| crystal | space group | method | remark | result |
|---|---|---|---|---|
| AgZn₂Ga₈ | C2/m, #12 | DFT (r2SCAN) | - | Ag 4d electron count per atom (filled states) 9.7; centre of gravity of the occupied Ag 4d states with respect to the Fermi energy -5.91 eV; Zn 3d electron count per atom (filled states) 10; centre of gravity of the occupied Zn 3d states with respect to the Fermi energy -7.88 eV; Ga 4s electron count per atom (filled states) 1.2; centre of gravity of the occupied Ga 4s states with respect to the Fermi energy -5.99 eV |
| SrMg₂Au | Cmcm, #63 | DFT (r2SCAN) | - | bandwidth of hyperbolic dispersion 0.00 eV; average imaginary part of the interband relative permittivity (800–2500 nm) 33 |
| Sr₂MgAu₃Ga₄ | P4̄m2, #115 | DFT (r2SCAN) | - | interband ε2 at 0.5 eV 72; interband ε2 at 0.75 eV 35; interband ε2 at 1 eV 25; interband ε2 at 1.25 eV 17; interband ε2 at 1.5 eV 13; interband ε2 at 2 eV 17 |
| Zr2InSb3 | P-4m2 | DFT (r2SCAN) | metallic, and in good metals electrons carry most of the heat | Pugh's ductility index (B/G) 1.74; longitudinal wave speed cL 4.61 km s⁻¹; transverse elastic wave velocity vt 2.63 km s⁻¹; average elastic wave velocity vm 2.92 km s⁻¹; Debye characteristic temperature 302 K; minimum lattice thermal conductivity 0.66 W/(m K) |
| Ca₂CoPdN | P4/mmm, #123 | DFT (r2SCAN) | - | calculated band gap 0.00 eV |
| CaFe₂I₈ | C2/m, #12 | r2SCAN+U+rVV10 | - | net magnetic moment μ 0.00 μB/atom |
| C12H10Cu3N36O2 | P-1 | r2SCAN+rVV10 | - | effective mass of electrons 5.60 m_e |
| NpBeP | P6₃/mmc, #194 | DFT (r2SCAN) | - | DOS at EF 0.34 per eV per atom |
| Sr2V2O4(SeO3)3 | P21/c | r2SCAN shifted to the HSE06 gap | - | direct absorption onset at α = 1 μm⁻¹ 4.34 eV; calculated offset of the absorption onset above the band gap 0.35 eV; direct absorption onset at α = 10 μm⁻¹ 4.71 eV; direct contribution to the absorption coefficient at 589 nm 0.00 per μm; theoretical maximum power conversion efficiency of a 0.5 μm thick solar cell from direct absorption 0.0 % |
| C₈HN₄O₂Rb | P2₁/c, #14 | hybrid DFT (HSE06) | - | calculated minimum vertical gap between the valence and conduction bands 2.38 eV; calculated band gap in the presence of spin-orbit coupling 2.21 eV |
| GdNpRu₂ | P4/mmm, #123 | DFT (r2SCAN) | - | Gd 5d electron count per atom (filled states) 2.1; centre of gravity of the occupied Gd 5d states with respect to the Fermi energy -2.12 eV; Gd 4f electron count per atom (filled states) 7.0; centre of gravity of the occupied Gd 4f states with respect to the Fermi energy -4.82 eV; Np 6d electron count per atom (filled states) 2.6; centre of gravity of the occupied Np 6d states with respect to the Fermi energy -2.88 eV |
| Zr₃Mn | Immm, #71 | DFT (r2SCAN) | - | ⟨q_Bader⟩(Zr) 0.32 e; ⟨q_Bader⟩(Mn) -0.97 e |
| Ba₂Pt₆SiP | R3̄m, #166 | DFT (r2SCAN) | - | EFG Vzz (P) -0.34 ×10²¹ V/m²; P quadrupolar asymmetry parameter ηQ 0.00 |
| Nb₃Te₄ | P6₃/m, #176 | r2SCAN+rVV10 | - | EFG Vzz (Nb) -3.42 ×10²¹ V/m²; Nb quadrupolar asymmetry parameter ηQ 0.53; magnitude of e²qQ/h at the Nb site 26.5 MHz; max. NQR freq. (Nb) 4.31 MHz |
| Ca₂Mg₂Al₁₅ | R3̄m, #166 | DFT (r2SCAN) | - | interband ε2 at 3 eV 10; interband ε2 at 5 eV 2.7 |
| C₁₄H₁₉NO₅ | P1, #1 | hybrid DFT (HSE06) | - | calculated band gap 4.62 eV |